DFT results

La1 S4 Tl2 Y1 (P2/m, monoclinic) ((001) plane strained biaxially by +2.4%) was studied in DFT-PBEsol, where its lowest q = 0 optical phonon frequency ν$_{opt}$ (minus sign if imaginary) equals 34.02 cm^-1, its average high-frequency dielectric constant equals 7.323 and its long-wavelength index of refraction (isotropic average) equals 2.706. Within DFT-PBEsol, Al1 B1 N2 (P$\bar{4}$m2, tetragonal) ((110) plane strained biaxially by +1.5%) is found to have a lowest q = 0 optical phonon frequency ν$_{opt}$ (minus sign if imaginary) of 412.2 cm^-1, a lattice thermal conductivity at 300 K, averaged over x, y and z of 101.1 W/m·K, a κ$_{L}$ (⊥ c, 300 K) of 106.9 W/m·K and a κ$_{l}$,avg (300 K, no isotope scattering) of 103.5 W/m·K. Ca3 O1 Si1 (Imma, orthorhombic) was studied in DFT-r2SCAN, where its lowest q = 0 optical phonon frequency ν$_{opt}$ (minus sign if imaginary) equals 10.41 cm^-1. Li2 Mg1 Se4 Si1 (I$\bar{4}$2m, tetragonal) was studied in DFT-PBEsol, where its lowest q = 0 optical phonon frequency ν$_{opt}$ (minus sign if imaginary) equals 65.46 cm^-1, its average high-frequency dielectric constant equals 5.098, its long-wavelength index of refraction (isotropic average) equals 2.258 and its extraordinary minus ordinary refractive index equals -0.020. Within DFT (LDA), Ag1 Ga1 H1 P1 (P3m1, trigonal) is found to have a lowest q = 0 optical phonon frequency ν$_{opt}$ (minus sign if imaginary) of -46.51 cm^-1. Within DFT-r2SCAN, Br6 Mg1 Sn1 (R$\bar{3}$, rhombohedral) is found to have a lowest q = 0 optical phonon frequency ν$_{opt}$ (minus sign if imaginary) of 55.56 cm^-1, an average high-frequency dielectric constant of 4.447 and a long-wavelength index of refraction (isotropic average) of 2.109. Within DFT-HSE06, ordered Zr$_{0.5}$Ti$_{0.5}$VSi (P4mm, tetragonal) (using the ZrTiTa$_{2}$Si$_{2}$ cell parameters) is found to have a lowest q = 0 optical phonon frequency ν$_{opt}$ (minus sign if imaginary) of 128.1 cm^-1. Within DFT-HSE06, ordered Ba$_{0.5}$Ca$_{0.5}$As (P$\bar{6}$m2, hexagonal) (ε_[1$\bar{1}$00] = -1%, uniaxial) is found to have a lowest q = 0 optical phonon frequency ν$_{opt}$ (minus sign if imaginary) of 100.4 cm^-1. Ag1 Mg4 Rh1 (P4/mmm, tetragonal) was studied in AM05, where its lowest q = 0 optical phonon frequency ν$_{opt}$ (minus sign if imaginary) equals 69.40 cm^-1. WPdPt (Cmcm) (+1.2% biaxial strain in the (100) plane) was studied in EAM (force field), where its lowest q = 0 optical phonon frequency ν$_{opt}$ (minus sign if imaginary) equals 36.21 cm^-1. Ag1 In1 Sr1 (C2/m, monoclinic) was studied in PET-OMat-S (machine-learned potential), where its lowest q = 0 optical phonon frequency ν$_{opt}$ (minus sign if imaginary) equals 55.85 cm^-1. ilmenite CoMnO$_{3}$ was studied in SevenNet-l3i5 (machine-learned potential), where its lowest q = 0 optical phonon frequency ν$_{opt}$ (minus sign if imaginary) equals 119.8 cm^-1. Ag2 Ga2 La1 (I4/mmm, tetragonal) was studied in DFT-r2SCAN (remark: doubtful), where its lowest q = 0 optical phonon frequency ν$_{opt}$ (minus sign if imaginary) equals 52.09 cm^-1. Within DFT-PBEsol, Ga2 Ni2 Sn1 (P$\bar{3}$m1, trigonal) (biaxially strained by -4.5% in the (0001) plane, cell otherwise fixed) is found to have a lowest q = 0 optical phonon frequency ν$_{opt}$ (minus sign if imaginary) of 135.7 cm^-1. Br2 Cl1 Y1 (C2/m, monoclinic) ((001) plane strained biaxially by +0.75%) was studied in HSE06+D3, where its lowest q = 0 optical phonon frequency ν$_{opt}$ (minus sign if imaginary) equals 38.82 cm^-1. ZnTe (zinc telluride) (P3m1, trigonal) was studied in DFT-r2SCAN, where its lowest q = 0 optical phonon frequency ν$_{opt}$ (minus sign if imaginary) equals 17.70 cm^-1. Within DFT-r2SCAN, Co4 Mo1 Ti5 (P4/mmm, tetragonal) ((110) plane strained biaxially by -0.75%) is found to have a lowest q = 0 optical phonon frequency ν$_{opt}$ (minus sign if imaginary) of 60.15 cm^-1. Ga3VO7 (R3m) (+1% biaxial strain in the (11-20) plane) was studied in DFT-PBEsol, where its lowest q = 0 optical phonon frequency ν$_{opt}$ (minus sign if imaginary) equals 38.55 cm^-1, its average high-frequency dielectric constant equals 4.226 and its long-wavelength index of refraction (isotropic average) equals 2.056. Within DFT-PBEsol, Al2SSe2 (Cc) (on the lattice of Ga2SSe2) is found to have a lowest q = 0 optical phonon frequency ν$_{opt}$ (minus sign if imaginary) of 66.38 cm^-1, an average high-frequency dielectric constant of 5.832 and a long-wavelength index of refraction (isotropic average) of 2.415. Cs4Au2PBi (Amm2) was studied in DFT-r2SCAN, where its lowest q = 0 optical phonon frequency ν$_{opt}$ (minus sign if imaginary) equals 23.13 cm^-1, its average high-frequency dielectric constant equals 6.516 and its long-wavelength index of refraction (isotropic average) equals 2.553. Be2 Cd2 Te5 Zn1 (R3m, rhombohedral) was studied in DFT-HSE06, where its lowest q = 0 optical phonon frequency ν$_{opt}$ (minus sign if imaginary) equals 27.26 cm^-1. Within DFT-PBEsol, As1 Au1 Ca1 (P$\bar{6}$m2, hexagonal) (+4.5% [1$\bar{1}$00] uniaxial strain, lateral dimensions fixed) is found to have a lowest q = 0 optical phonon frequency ν$_{opt}$ (minus sign if imaginary) of 34.70 cm^-1. Within r²SCAN+D3(BJ), Br1 H2 La1 (R$\bar{3}$m, rhombohedral) (pressurized to 4.5 GPa) is found to have a lowest q = 0 optical phonon frequency ν$_{opt}$ (minus sign if imaginary) of 50.77 cm^-1. Mg1 Rh5 (P$\bar{6}$2m, hexagonal) was studied in SevenNet-l3i5 (machine-learned potential), where its lowest q = 0 optical phonon frequency ν$_{opt}$ (minus sign if imaginary) equals 104.0 cm^-1.